Simulation summary

Within Stillinger-Weber (force field), orthorhombic ordered Hg₀.₂₅Zn₀.₇₅Se₀.₅Te₀.₅ [Pmm2] (+0.5% uniaxial strain along [100]) is found to have an E_strain of 0.132 meV/atom and a uniaxial tensile stress (negative in compression) of 0.315 GPa. Within PET-OMat-S (machine-learned potential), rhombohedral AgNiAsCl [R3m] (+0.8% biaxial strain in the (0001) plane) is found to have an average volume per atom of 19 A^3/atom.